{"formula": "monoclinic hafnium oxide", "sg": "P21/c", "case": "(Cu_i + Y_Hf) complex, charge -1, spin 1/2, about C1 symmetry, nucleus: O with 4 Hf at 2.10 to 2.32 Å, 2.88 Å from the atom with the most spin", "xc": "PBEsol on HSE06 geometries", "remark": "this charge is never the stable one", "a_iso(¹⁷O) [MHz]": -9.56, "anisotropic part b of the ¹⁷O hyperfine interaction (A∥ = a_iso + 2b) [MHz]": -6.87, "CQ(¹⁷O) [MHz]": -0.47, "Voronoi spin population of the atom [electrons]": 0.061}
{"formula": "reaction Cu(dmap)2* → Cu(CH3N(CH3)CH2CH(CH2)O)(dmap)* + H* on Al-terminated θ-CuAl2(001) precovered with 1.6 dmap per nm²", "case": "1.83 nm² cell, dmap: 1-dimethylamino-2-propoxide", "xc": "rev-vdW-DF2", "remark": "this method missed its lab check on clean surfaces' barriers; the surface itself rearranges; the layer rearranges into a higher form than its reference, and a lower one may exist", "transition-state energy referenced to the vapor-phase reactant [eV]": -1.44}
{"formula": "splitting of Al(CH2CHCH2)(C2H5)2* into Al(CH2CHCH2)(C2H5)* and C2H5* on the Ni2Al3(10-11) surface with aluminum as the outermost layer", "xc": "RPBE//rev-vdW-DF2", "remark": "the barrier may be too low, as DFT didn't follow the whole path", "transition-state energy relative to the adsorbed reactant [eV]": 0.33, "transition-state energy referenced to the vapor-phase reactant [eV]": -0.66}
{"formula": "Nb4N3 (niobium nitride)", "sg": "I4/mmm", "case": "Cr solute, chemical-potential range limited by precipitation of the pure elements or by vacancies forming spontaneously, without other compounds as competing phases", "xc": "PBEsol on r2SCAN geometries", "remark": "not checked against measurements", "equilibrium interstitial diffusion activation energy Q in the Nb-rich limit, measured from its lowest-energy site [eV]": 5.98, "equilibrium interstitial diffusion activation energy Q in the N-rich limit, measured from its lowest-energy site [eV]": 8.02}
{"formula": "Ir interstitial in a-Ga2O3", "case": "charge state 0, averaged over the lowest-energy site in each cell", "xc": "r2SCAN", "remark": "not checked against measurements; a learned potential made the glass; charge or spin leaves the guest in some cells", "solution energy referenced to bulk Ir [eV]": 2.97, "dissolution energy with respect to a free Ir atom [eV]": -4.14}
{"formula": "4H-SiC", "sg": "P63mc", "case": "Co on Si's site, 4H polytype, charge +1, on the Si site with 4 C at 1.89 to 1.90 Å", "xc": "r2SCAN", "remark": "such values missed their lab check", "mean C 1s BE shift vs. defect-free bulk in the initial-state approximation (3 atoms 1.9 Å from the defect centre, lower-valued of 2 groups at this distance) [eV]": 1.25, "initial-state C 1s core-level shift (CLS, binding-energy scale) from pristine bulk for one atom in the shell 1.9 Å from the defect center, higher in value of the shell's 2 site classes [eV]": 1.29, "C 1s core-electron binding energy shift ΔCEBE referenced to defect-free bulk (initial-state model, mean of 2 atoms at a distance of 4.7 Å from the defect centre) [eV]": 0.45}
{"formula": "lone Cr ad-atom on Al(110)", "xc": "transition-state theory on PBEsol with r2SCAN+rVV10's prefactor", "remark": "the same calculation in r2SCAN+rVV10 missed its lab check on barriers; the adatom is metastable, as it's lower once it enters or rearranges the surface; the prefactor is assumed, and may be tenfold off", "per-path rate constant for adatom exchange with a surface atom at 25 °C [s⁻¹]": 2.7e+08, "per-path rate constant for adatom exchange with a surface atom at 100 °C [s⁻¹]": 1.8e+09, "per-path rate constant for adatom exchange with a surface atom at 250 °C [s⁻¹]": 1.6e+10, "per-path rate constant for adatom exchange with a surface atom at 400 °C [s⁻¹]": 5.1e+10}
{"formula": "ordered Hf0.5Zr0.5O2", "sg": "Pc", "case": "(Sr_Hf + N_O) complex, polar orthorhombic phase, Hf and Zr in alternate (001) planes, charge +2, spin 1/2, on the O site with 2 Hf and 1 Zr at a mean 2.11 Å, about C1 symmetry, nucleus: O with 1 N at 1.35 Å, 2 Hf at 2.35 Å and 2 Zr at 2.48 to 2.51 Å, 1.35 Å from the atom with the most spin", "xc": "DD-PBE0 on HSE06 geometries", "a_iso(¹⁷O) [MHz]": -16.8, "anisotropic part b of the ¹⁷O hyperfine interaction (A∥ = a_iso + 2b) [MHz]": -30.6, "CQ(¹⁷O) [MHz]": -11.6, "Voronoi spin population of the atom [electrons]": 0.165}
{"formula": "the aqueous equilibrium [Sn(CH3N5)(OH)(H2O)2]⁺ + CH2N5⁻ ⇌ [Sn(CH2N5)(CH3N5)(OH)] + 2 H2O", "case": "ligand, in any protonation state: 5-aminotetrazolate", "xc": "ωB97M-V/C-PCM//B3LYP-D4 with no outer waters", "remark": "the same calculation in ωB97M-V/SMD missed its lab check", "log K for binding at 25 °C": 6.7}
{"formula": "non-crystalline SiO2 of normal mass density from a bond-switching simulation", "case": "one HCl molecule, lowest-energy site in one cell, centered 2.74 Å from the nearest atom of the pristine glass, shortest contact H–O 1.74 Å", "xc": "rev-vdW-DF2 on r2SCAN+rVV10 geometries", "remark": "not checked against measurements; the glass is a bond-switching model", "binding energy of the dissolved species in the host (free gas as zero, negative if bound) [eV]": -0.26}
{"formula": "gas-phase protolysis Ni(CH2CHCH2)Cp + CH3CH2OH → Ni(CH2CHCH2)(CH3CH2O) + CpH", "xc": "ωB97M-V//ωB97X-D3(BJ)", "remark": "this method missed its lab check on activation energies; the saddle lies below the separated products", "enthalpic barrier at 298 K from infinitely separated reactants along the singlet reaction path [kJ/mol]": 82.2}
{"formula": "surface reaction SiH2I2* → SiHI2* + H* over IrSi(011), Si-terminated, axes b < a < c, with a preadsorbed Ir density of 19.1 per nm²", "case": "supercell area of 1.57 nm²", "xc": "optB88-vdW//rev-vdW-DF2", "remark": "the same calculation in rev-vdW-DF2 missed its lab check on clean surfaces' barriers; the saddle has no imaginary mode on a rigid slab; the surface itself rearranges; the clean surface's value is doubtful", "change in transition-state energy from the clean surface, with both energies relative to the gas [eV]": -0.61}
{"formula": "gaseous C2F", "case": "name: fluoroethynyl radical", "xc": "binary-encounter-Bethe (BEB) theory on G0W0 levels//ωB97X-D3(BJ)", "remark": "not checked against measurements", "electron energy at the ionization cross section maximum [eV]": 88}
{"formula": "fluorinated β-phase Ga2O3(010) with terminal and bridging F densities of 2.9 and 8.7 per nm²", "case": "surface F atom (bonded to Ga, and to Hf of the adsorbate; 0.3 Å below the adsorbate-free surface's top heavy atom; one of 3 alike) beside reacted HfCl4 (split into Cl3Hf (on F and Ga) and Cl (on Ga)), adsorbate coverage of 0.73 per nm²", "xc": "PBEsol ΔSCF on r2SCAN+rVV10 geometries", "remark": "its lab check passed, but had no case like this; the surface is metastable, as it has a lower form; other products may be lower", "F 1s core ionization energy (relative to the vacuum level of the surface with no adsorbate, calibrated using one experimental peak) [eV]": 692.29}
{"formula": "splitting of CH3C(CH3)NCCH3* into CH3C(CH3)N* and CH3C* on the NiAl(100) surface with aluminum as the outermost layer", "xc": "harmonic transition-state theory on rev-vdW-DF2", "remark": "this method missed its lab check on barriers; a structure isn't fully relaxed", "log10 of the forward rate coefficient in s⁻¹ at 200 °C": 6.6, "log10 of the forward rate coefficient in s⁻¹ at 300 °C": 8.0, "log10 of the forward rate coefficient in s⁻¹ at 400 °C": 9.0, "log10 of the reverse rate coefficient in s⁻¹ per surface site at 300 °C, for unit coverages of the reacting species": -3.2}
{"formula": "reaction Ru(dmbd)(CO)3* → Ru(CH3C(CH)C(CH2)CH3)(CO)3* + H* on Ru(10-15)", "case": "dmbd: 2,3-dimethylbutadiene", "xc": "optB88-vdW//rev-vdW-DF2", "remark": "the same calculation in rev-vdW-DF2 missed its lab check; it probably has a faster way to split", "transition-state energy relative to the adsorbed reactant [eV]": 0.63, "transition-state energy referenced to the vapor-phase reactant [eV]": -4.04}